Computed values

With ωB97M-V//r2SCAN+rVV10, we obtain for the reaction GeH3SiH3(g) + H* → GeH3* + SiH4(g) (exchange with a surface group; the molecule's Ge atom gives one of its own H atoms to the leaving group, and takes the surface's) at a surface Ge atom on H-covered Ge(001)-2×1 (2.56 nm² supercell) (remark: not checked against measurements) an E_ads of the unreacted molecule (negative = bound) of -0.51 eV, a reaction energy with both reactants and products at infinite separation of -0.43 eV, an energy of reaction from isolated reactants to adsorbed products, before any product desorbs of -0.72 eV and a ΔE_des of the gaseous product of 0.29 eV.
Calculations on the reaction N-H* + InCl3 → N-InCl2* + HCl (first ligand exchange) on β-Si3N4(0001) with 6.0 NH2 and 6.0 NH per nm² (1.50 nm² cell) with RPBE//r2SCAN+rVV10 (remark: not checked against measurements) yield a binding energy of the reactant to the surface (negative if bound) of -0.98 eV, an E_rxn (non-interacting reactants to non-interacting products) of 0.64 eV, an E_rxn at the preferred site among those considered (non-interacting reactants to non-interacting products) of 0.47 eV, an E(adsorbed products before desorption) − E(separated reactants) of 0.31 eV and an energy required to desorb the gaseous product of 0.33 eV.